r²SCAN+D3(BJ) run on Y2OBr2 in C2/m, #12 finished: mean atomic volume = 25.4 Å³ per atom
HSE06 run on WC-type NbN, Cu_{Nb}, 1 out of 18 finished: substitution energy = 4.50 eV